[r²SCAN+rVV10] (Ca, Nb)-codoped t-ZrO2 (P42/nmc) with dopants on 6.25% and 12.5% of cation sites, respectively, stress-free, Zr26Nb4Ca2O64 SQS supercell, one configuration: mean Bader charge of Nb = 2.86 e, mean Bader charge of Zr = 2.69 e, mean Bader charge of Ca = 1.59 e, mean Bader charge of O = -1.32 e